Cs2HgSe2 in Pbam by r2SCAN+rVV10 => energy offset between the first and second valence bands 0.00 eV
Bi4(P2S6)3 in P21/c by r2SCAN+rVV10 => cell volume per atom 23.8 Å3/atom
CsCdCrCl6 in P312 by r2SCAN+U+rVV10 => m_h* (ab plane) 12 m_0
Sc3Ni2RuGa3 in P-62m by r2SCAN => shear modulus 48.4 GPa, E-modulus 129 GPa, Poisson's ratio 0.33, density 6.60 g/cm3, hydrostatic bulk modulus 124 GPa, universal elastic anisotropy index 0.13
MgZn2-type ZrRu2 by r2SCAN => occupation n_4d per Zr atom 2.9, centroid of the occupied Zr 4d PDOS (E_F = 0) -2.42 eV, occupation n_4d per Ru atom 7.2, centroid of the occupied Ru 4d PDOS (E_F = 0) -2.92 eV
SrCaAgSi3 in Fmmm by r2SCAN => unscreened plasma frequency 1.68 eV, RMS Fermi velocity 4.33 ×10⁵ m/s, ρ_0 × λ 77.1 ×10⁻¹⁶ Ω m², smallest principal plasma frequency 1.36 eV, ω_p,max 2.18 eV, ρ_0λ along the best axis 48.4 ×10⁻¹⁶ Ω m²
C12H12O3 in P-1 by r2SCAN+rVV10 => electron effective mass for density of states calculations 4.1 m_0, N_C (300 K) 2.1e+20 cm^-3, gap to the next-higher conduction band 0.25 eV, effective mass of a hole (m*_h) 5.6 m_0, valence band DOS mass 4.8 m_0, effective density of states in the valence band at 300 K 2.6e+20 cm^-3
Ru6Ga5Sb in Immm by r2SCAN => optical reflectivity R at 450 nm 45 %, optical reflectivity R at 550 nm 42 %, optical reflectivity R at 633 nm 33 %, optical reflectivity R at 650 nm 31 %